[DFT-HSE06] amorphous HfO2 film with W(110) top and bottom electrodes, interface 2 (remark: one small model of the interface; this method failed its lab check on electron barriers): hole barrier from the Fermi level to the oxide's VBM = 4.07 eV